DFT results

With r2SCAN+SOC, we obtain for Ge5Te4S (Imm2) (remark: The undoped crystal's own electrons and holes change the coefficient by 10 μV/K or more up to 10¹⁹ per cm³ at 600 K and up to 10¹⁹ at 900 K, and the second set's often at heavier doping and lower temperature too. Those values hang on the gap, and on giving electrons and holes the same relaxation time. r2SCAN usually makes a gap too narrow. HSE06 gives these bands a gap of 0.47 eV) an intrinsic Seebeck coefficient at 300 K with DOS scattering of 450 μV/K, an intrinsic Seebeck coefficient at 600 K with DOS scattering of 234 μV/K and an intrinsic Seebeck coefficient at 900 K with DOS scattering of 158 μV/K.
Calculations on potassium nickel(IV) periodate (KNiIO6) (P312) with r2SCAN+SOC (remark: The holes are so heavy that they may hop rather than move in bands, which the calculation assumes) yield an intrinsic Seebeck coefficient at 900 K with DOS scattering of -294 μV/K.
With HSE06+SOC, we obtain for cesium lead tribromide (CsPbBr3) (P4/mbm) an intrinsic Seebeck coefficient at 900 K with DOS scattering of 21 μV/K.
With r2SCAN+SOC, we obtain for YScN2 (P4/mmm) (remark: The undoped crystal's own electrons and holes change the coefficient by 10 μV/K or more up to 10¹⁹ per cm³ at 600 K and up to 10¹⁹ at 900 K, and the second set's often at heavier doping and lower temperature too. Those values, of which some even have their sign reversed, hang on the gap, and on giving electrons and holes the same relaxation time. r2SCAN usually makes a gap too narrow. HSE06 gives these bands a gap of 0.97 eV) an intrinsic Seebeck coefficient at 300 K with DOS scattering of -402 μV/K, an intrinsic Seebeck coefficient at 600 K with DOS scattering of -264 μV/K and an intrinsic Seebeck coefficient at 900 K with DOS scattering of -207 μV/K.
Calculations on CuHg2InS4 (Pmn21) with HSE06+SOC yield an intrinsic Seebeck coefficient at 600 K with DOS scattering of -581 μV/K and an intrinsic Seebeck coefficient at 900 K with DOS scattering of -372 μV/K.
With r2SCAN+SOC, we obtain for C10H8AgClN2 (C2/c) an intrinsic Seebeck coefficient at 900 K with DOS scattering of 913 μV/K.
With HSE06+SOC, we obtain for Sr2ZnSbP (Cmc2_1) an intrinsic Seebeck coefficient at 300 K with DOS scattering of 960 μV/K, an intrinsic Seebeck coefficient at 600 K with DOS scattering of 482 μV/K and an intrinsic Seebeck coefficient at 900 K with DOS scattering of 313 μV/K.
With r2SCAN+SOC, we obtain for stannite Cu2HgSnSe4 (I-42m) (remark: The undoped crystal's own electrons and holes change the coefficient by 10 μV/K or more up to 10¹⁹ per cm³ at 300 K, up to 10²⁰ at 600 K and up to 10²⁰ at 900 K, and the second set's often at heavier doping and lower temperature too. Those values, of which some even have their sign reversed, hang on the gap, and on giving electrons and holes the same relaxation time. r2SCAN can close a real gap) an intrinsic Seebeck coefficient at 300 K with DOS scattering of -79 μV/K, an intrinsic Seebeck coefficient at 600 K with DOS scattering of -56 μV/K and an intrinsic Seebeck coefficient at 900 K with DOS scattering of -56 μV/K.